Calculated properties

At the r2SCAN+rVV10 level, Hf2 Te5 [C2/m, no. 12] shows a magnetic moment per atom of 0.00 Bohr magnetons per atom. At the r2SCAN+rVV10 level, Mn2VTe5 [C2/m] shows a magnetic moment per atom of 1.14 Bohr magnetons per atom.